Computed values

| Compound | Symmetry | Case | Theory | Remark | Result |
|---|---|---|---|---|---|
| TiSiO4 | Pmma | on the lattice of SnSiO4 | DFT (r2SCAN) | doubtful | m<sub>e</sub>* 1.50 m0 |
| NbWO<sub>5</sub> | Pmc2<sub>1</sub>, no. 26 | - | PET-OMAD-S (machine-learned potential) | - | volume 16.5 Å^3/atom |